Calculated properties

With r2SCAN+SOC, we obtain for a (010)-oriented surface of Pd3CuZn (space group Cmcm) (8.3 Å film) a surface energy of 1.67 J/m2.